First-principles data

Task: estimate the r²SCAN result for MgMnNiAl in F-43m.
Answer: volume per atom 14.0 Å³ per atom

Q: What does r2SCAN+rVV10 give for K2ReN3 in Cmcm?
A: The ω_max(Γ) without LO-TO splitting is 1126 cm⁻¹, the frequency of the most intense Raman mode in the 120–400 cm⁻¹ range is 210 cm⁻¹, the Raman scattering efficiency of the strongest peak in the 120–400 cm⁻¹ range is 3308.9 10⁻⁹ per cm and steradian, the peak area of the strongest Raman mode in the 120–400 cm⁻¹ region normalized to the area of the entire spectrum is 31 % and the Raman efficiency summed over all non-longitudinal modes between 120 and 400 cm⁻¹ is 3574.6 10⁻⁹ per cm and steradian.

Q: What does HSE give for Co3Si2P4 in P2_1/c?
A: The theoretical E_g is 0.00 eV.

Q: What does strained cells' stresses (r2SCAN+rVV10) give for Sr2SbI in R-3m (temperature: 900, bands: hse06, carriers: electrons, doping: 19)?
A: The P-wave modulus (AMSET input) is 47 GPa.

Task: estimate the r²SCAN result for Sc2PdB3C3Bi in R3.
Answer: ΔH_f -0.46 eV atom⁻¹

Q: What does HSE give for AgIr3S6 in C2/m?
A: The theoretical E_g is 1.72 eV.

Task: estimate the r²SCAN result for Cu4AlSi (11-2) in C2/m.
Answer: work function 4.71 eV

Task: estimate the r2SCAN+rVV10 result for ZrSnGe2Se6 in P312.
Answer: magnetization M 0.00 μ_B/atom

Q: What does HSE give for Li4Cu2NbVS8 in P-4m2?
A: The theoretical E_g is 2.62 eV.

Q: What does linear response in r2SCAN give for CuBe2 in Fd-3m (spin-orbit: if heavy)?
A: The electron-phonon coupling constant is 0.17.

Task: estimate the r2SCAN+rVV10 result for Ge5Se4S in C2/m.
Answer: bulk modulus 66 GPa

Task: estimate the r²SCAN result for Cu3S4 in Fd-3m.
Answer: theoretical E_g 0.00 eV